Calculations on the gas-phase protolysis In(CH3)3 + HN(CH3)2 → In(N(CH3)2)(CH3)2 + CH4 with transition-state theory with Eckart tunneling on ωB97M-V//ωB97X-D3(BJ) (remark: this method missed its lab check on rates) yield a log10 of the bimolecular rate constant in cm³/(molecule·s) at 100 °C (high-pressure limit) of -23.4, a log10 of the bimolecular rate constant in cm³/(molecule·s) at 200 °C (high-pressure limit) of -21.8, a log10 of the bimolecular rate constant in cm³/(molecule·s) at 300 °C (high-pressure limit) of -20.6 and a log10 of the bimolecular rate constant in cm³/(molecule·s) at 400 °C (high-pressure limit) of -19.7.
Calculations on the addition channel of the gas-phase RuOF4 + HBr reaction leading to Ru(OH)BrF4 with transition-state theory with Eckart tunneling on r²SCAN-D4//ωB97X-D3(BJ) (remark: not checked against measurements; spin-contaminated; part of the path wasn't followed, so the barrier may be higher; needs a change of spin, so may be far slower; another path, which needs no crossing of spins, may set the rate; a far lower saddle may exist; may be far slower at low pressure) yield a log10 of the high-pressure-limit rate constant (cm³ molecule⁻¹ s⁻¹) for the triplet pathway at 100 °C of -22.3, a log10 of the high-pressure-limit rate constant (cm³ molecule⁻¹ s⁻¹) for the triplet pathway at 200 °C of -20.2, a log10 of the high-pressure-limit rate constant (cm³ molecule⁻¹ s⁻¹) for the triplet pathway at 300 °C of -18.7 and a log10 of the high-pressure-limit rate constant (cm³ molecule⁻¹ s⁻¹) for the triplet pathway at 400 °C of -17.6.
Calculations on the vapor-phase ligand metathesis of Co(CH2CHCH2)(CO)3 with AlH(CH3)2 giving CoH(CO)3 and Al(CH2CHCH2)(CH3)2 with transition-state theory with Eckart tunneling on r²SCAN-D4//ωB97X-D3(BJ) (ωB97X-V for some structures) (remark: not checked against measurements) yield a log10 of the bimolecular rate constant in cm³/(molecule·s) at 100 °C (high-pressure limit) of -25.2, a log10 of the bimolecular rate constant in cm³/(molecule·s) at 200 °C (high-pressure limit) of -23.0, a log10 of the bimolecular rate constant in cm³/(molecule·s) at 300 °C (high-pressure limit) of -21.4 and a log10 of the bimolecular rate constant in cm³/(molecule·s) at 400 °C (high-pressure limit) of -20.4.
With transition-state theory with Eckart tunneling on r²SCAN-D4//ωB97X-D3(BJ), we obtain for Ir(EtCp)(CO)2 + NH2 → Ir(cyclo[C(CH2CH2)CHCHCHCH])(CO)2 + NH3 (gas-phase abstraction) (remark: not checked against measurements) a log10 of the bimolecular rate constant in cm³/(molecule·s) at 100 °C (high-pressure limit) of -14.8, a log10 of the bimolecular rate constant in cm³/(molecule·s) at 200 °C (high-pressure limit) of -14.6, a log10 of the bimolecular rate constant in cm³/(molecule·s) at 300 °C (high-pressure limit) of -14.4 and a log10 of the bimolecular rate constant in cm³/(molecule·s) at 400 °C (high-pressure limit) of -14.3.
Calculations on the reaction of W(OH)2Cl4 with H2O to form W(OH)3Cl3 and HCl in the gas phase with transition-state theory with Eckart tunneling on CCSD(T)//ωB97X-D3(BJ) (remark: the same calculation in ωB97M-V missed its lab check on rates; its basis overbinds saddles with such heavy atoms, so the barrier is probably too low) yield a log10 of the bimolecular rate constant in cm³/(molecule·s) at 100 °C (high-pressure limit) of -23.4, a log10 of the bimolecular rate constant in cm³/(molecule·s) at 200 °C (high-pressure limit) of -21.4, a log10 of the bimolecular rate constant in cm³/(molecule·s) at 300 °C (high-pressure limit) of -20.0 and a log10 of the bimolecular rate constant in cm³/(molecule·s) at 400 °C (high-pressure limit) of -19.1.
Calculations on the gas-phase reaction Ru(C2H5)Cp(CO)2 + SiH(CH3)3 → RuHCp(CO)2 + Si(CH2CH3)(CH3)3 with transition-state theory with Eckart tunneling on PW6B95-D3(BJ)//ωB97X-D3(BJ) (remark: not checked against measurements; part of the path wasn't followed, so the barrier may be higher) yield a log10 of the bimolecular rate constant in cm³/(molecule·s) at 100 °C (high-pressure limit) of -42.3, a log10 of the bimolecular rate constant in cm³/(molecule·s) at 200 °C (high-pressure limit) of -36.7, a log10 of the bimolecular rate constant in cm³/(molecule·s) at 300 °C (high-pressure limit) of -33.0 and a log10 of the bimolecular rate constant in cm³/(molecule·s) at 400 °C (high-pressure limit) of -30.4.
With transition-state theory with Eckart tunneling on r²SCAN-D4//ωB97X-D3(BJ), we obtain for the gas-phase ligand exchange ReCl5 + SiH(CH3)3 → ReHCl4 + SiCl(CH3)3 (remark: not checked against measurements; strong spin-orbit coupling is left out) a log10 of the bimolecular rate constant in cm³/(molecule·s) at 100 °C (high-pressure limit) of -17.1, a log10 of the bimolecular rate constant in cm³/(molecule·s) at 200 °C (high-pressure limit) of -16.6, a log10 of the bimolecular rate constant in cm³/(molecule·s) at 300 °C (high-pressure limit) of -16.3 and a log10 of the bimolecular rate constant in cm³/(molecule·s) at 400 °C (high-pressure limit) of -16.0.
With transition-state theory with Eckart tunneling on PBE0-D3(BJ)//ωB97X-D3(BJ), we obtain for the gas-phase reaction Hf(CH3)2Cp2 + SiH(NH2)3 → HfH(CH3)2Cp + Si(NH2)3(cyclo[CHCHCHCHCH]) (second reactant: a molecular model of a hydride on nitride; surface modeled: silicon nitride) (remark: not checked against measurements; another of the model's groups binds in the highest saddle, which may lie too low) a log10 of the bimolecular rate constant in cm³/(molecule·s) at 100 °C (high-pressure limit) of -35.7, a log10 of the bimolecular rate constant in cm³/(molecule·s) at 200 °C (high-pressure limit) of -31.7, a log10 of the bimolecular rate constant in cm³/(molecule·s) at 300 °C (high-pressure limit) of -29.1 and a log10 of the bimolecular rate constant in cm³/(molecule·s) at 400 °C (high-pressure limit) of -27.2.